Calculated properties

Ga6Al2N3As5 in P1, O-for-N substitution (ON) (site 2 of 3), 1 in every 6 substituted by GGA-PBEsol (remark: doubtful) => total spin moment per cell 0.196 Bohr magnetons, largest atomic spin magnetic moment 0.009 Bohr magnetons
RuIn2BiO8 in Cmmm, neutral O vacancy (next to 1 Bi, 1 In and 1 Ru), 24-atom cell by r²SCAN (remark: doubtful: the cells may be in different spin or electronic states, so their differences needn't come from the stated change) => total spin moment per cell 4.046 Bohr magnetons, largest atomic spin magnetic moment 1.567 Bohr magnetons